Calculated properties

Within GGA-PBEsol, BaCuO4 [P-1] is found to have a heat of formation of -1.22 eV/atom.
Within GGA-PBEsol, HfWC [P31m] is found to have a heat of formation of -0.46 eV/atom.